Computed values

| Crystal | Theory | Remark | Calculated Tauc gap [eV] | Refractive index at 633 nm |
|---|---|---|---|---|
| non-crystalline 52.7La2O3–47.3ZrO2 (mol%) | r2SCAN with HSE06's shift | a learned potential made the glass | 5.18 | 2.088 |